Calculated properties

formula & symmetry & theory & calculated difference between the lowest direct and fundamental band gaps (E_dir − Eg) in DD-RSH-CAM [eV] \\
\hline
YAl(BO3)2 & P63/m & DD-RSH-CAM with spin-orbit coupling & 0.01 \\
α-bismuth oxide & P2_1/c & DD-RSH-CAM with spin-orbit coupling & 0.18 \\